Simulation summary

Compound & Space group & System & Method & Remark & Result \\
\hline
WMo$_3$S$_6$Se$_2$ & Pmm2 & Br$_{\mathrm{Se}}$, substitution level 1/4 & DFT-PBE & doubtful & total spin magnetic moment of the cell 0.000 μ_B; maximum local spin moment 0.000 μ_B \\
C49 TiSi2 & Cmcm & - & DFT-PBE & - & electronic density of states near the Fermi level (within about 0.4 eV) 0.282 states/eV per atom \\
Bi$_2$As$_2$S$_3$Te$_3$ & - & 2D form & DFT (LDA) & doubtful & ionization potential (IP) 6.0 eV \\
Sn2GeSeTe2 & P3m1 & - & HSE06@PBE & - & calculated direct gap E$_g$,dir 0.586 eV \\